{"formula": "ordered Sn0.25Si0.75", "sg": "C2/m, monoclinic", "case": "neutral vacant tin site, 32-atom cell", "xc": "DFT-r2SCAN", "density of states within about 0.4 eV of the Fermi level [states/eV per atom]": 0.161}
{"formula": "HfZr3Ti4N4", "sg": "Pm", "case": "C substituting for N (next to 5 Ti and 1 Zr), 1 in 8", "xc": "r2SCAN+SOC", "density of states within about 0.4 eV of the Fermi level [states/eV per atom]": 0.475}
{"formula": "PdNi7", "sg": "P4/mmm, tetragonal", "case": "platinum substitutional on nickel (site 3 of 4), 7.14% Pt", "xc": "DFT-r2SCAN", "density of states within about 0.4 eV of the Fermi level [states/eV per atom]": 1.185, "spin polarisation near the Fermi level [%]": -73.14, "net spin moment of the cell [μB]": 10.39, "largest spin moment on one atom [μB]": 0.800}
{"formula": "Au3In3Sb", "sg": "R-3", "case": "Sn substituting for In, 1 in 12", "xc": "DFT-HSE06", "density of states within about 0.4 eV of the Fermi level [states/eV per atom]": 0.324}